{"formula": "C19H14Cl2O3", "sg": "P2_1", "xc": "r²SCAN+rVV10", "electron density of states mass [m_e]": 7.3, "effective density of conduction states at 300 K [per cm³]": 4.9e+20, "distance to the next conduction band [eV]": 0.00, "hole density of states mass [m_e]": 16, "effective density of valence states at 300 K [per cm³]": 1.7e+21, "distance to the next valence band [eV]": 0.00}
{"formula": "KYbS2", "sg": "R-3m", "xc": "hybrid DFT (HSE06)", "sizes of the largest moments within atomic spheres (Yb) [μB]": 0.97}
{"formula": "TiNiCu", "sg": "Pnma", "xc": "DFT (r2SCAN)", "plasma frequency [eV]": 3.81, "rms Fermi velocity [×10⁵ m/s]": 4.23, "resistivity times mean free path [×10⁻¹⁶ Ω m²]": 15.1, "lowest plasma frequency [eV]": 3.16, "highest plasma frequency [eV]": 4.16, "resistivity times mean free path along best axis [×10⁻¹⁶ Ω m²]": 12.7}
{"formula": "CeCm2O6", "sg": "P-3m1", "xc": "DFT (r2SCAN)", "volume [Å³/atom]": 13}